Computed values

* Mo (space group Im-3m, No. 229), decohesion at a (100) layer of platinum atoms substituting for molybdenum, 1 Pt per 4 primitive in-plane unit cells (planar density 2.52 × 10¹⁴ cm⁻²), electrically neutral cell, cleaved between layers initially 1.58 Å apart, Pt on the relaxed fracture surface: r2SCAN (remark: r2SCAN probably overstates the clean faces' magnetism) vacuum work function (of the face with Pt) 3.88 eV
* BN (space group F-43m), (111) surface, 18.8 Å slab, relaxed in the 1×1 cell, cut between atomic planes 1.56 Å apart, with B outermost on one side and N on the other: r2SCAN (remark: may depend on the slab's thickness; the slab has begun to turn into another phase) vacuum work function (on the side cut with B outermost) 3.69 eV, vacuum work function (on the side cut with N outermost) 5.61 eV